## La4In5Ge2 (space group P2/m)
r2SCAN meta-GGA results
interband ε2 (0.5 eV): 47
interband ε2 (0.75 eV): 35
interband ε2 (1 eV): 33
interband ε2 (1.25 eV): 27
interband ε2 (1.5 eV): 25
interband ε2 (2 eV): 18

## TlBiVCl$_6$ (space group P-31c)
r2SCAN+U+rVV10 shifted to the HSE06 gap results
onset of direct absorption at 1 per μm: 3.23 eV
calculated onset above band gap: 0.14 eV
onset of direct absorption at 10 per μm: 4.98 eV
direct absorption at 589 nm: 0.00 per μm
efficiency of an ideal solar cell 0.5 μm thick by direct absorption: 2.5 %

## ordered Hg$_{0.5}$Zn$_{0.5}$I (space group Cmme)
r2SCAN + spin-orbit coupling results
valence spin splitting: 0.00 meV
valence spin splitting coefficient α: 0.00 eV Å
conduction spin splitting: 0.00 meV
conduction spin splitting coefficient α: 0.00 eV Å

## RbPrCr$_2$O$_8$ (space group P-3m1)
r2SCAN meta-GGA results
mean electron mass: 2.20 electron masses

## Bi$_6$GaNb$_3$O$_{18}$ (space group P1)
r2SCAN meta-GGA results
electron density of states mass: 1.7 m_e
effective density of conduction states at 300 K: 5.5e+19 per cm³
distance to the next conduction band: 0.50 eV
hole mass: 6.5 m_e
hole density of states mass: 11 m_e
effective density of valence states at 300 K: 9.2e+20 per cm³

## RuO$_2$ (space group Pbcn)
r2SCAN meta-GGA results
wavelength (dip in reflectance): 420 nm
reflectance (dip in reflectance): 23 %

## Y$_5$Co$_2$Sn (space group I4/mcm)
r2SCAN meta-GGA results
states at the Fermi level per eV per atom of its element (Y 4d): 0.49
states at the Fermi level per eV per atom of its element (Co 3d): 0.20
states at the Fermi level per eV per atom of its element (Sn 5s): 0.009
states at the Fermi level per eV per atom of its element (Sn 5p): 0.23

## La$_2$Rh$_2$O$_7$ (space group Fd-3m)
r2SCAN meta-GGA results
nearest neighbours (Rh–O): 2.02 Å
nearest neighbours (La–O): 2.26 Å

## ZrVIr (space group Imma)
r2SCAN meta-GGA results
colour CIELAB (L*): 80
colour CIELAB (a*): 2
colour CIELAB (b*): 0.00
colour CIELAB (C*): 2

## LiPa$_2$O$_5$ (space group C2/c)
r2SCAN meta-GGA results
magnetisation: 0.12 T
spin polarisation at Fermi level: 100 %

## MgTcBr$_6$ (space group P-31m)
r2SCAN+rVV10 results
energy of formation: -0.97 eV per atom

## Rb$_2$Na(O$_2$)$_4$ (space group C2/m)
r2SCAN meta-GGA results
unscreened plasma energy of free electrons: 0.64 eV
least unscreened plasma energy over polarisations: 0.25 eV
lowest plasmon: 0.76 eV
width of clear window above plasmon: 0.00 eV
sunlight absorbed by an opaque piece: 90 %
daylight through a 10 nm film: 100 %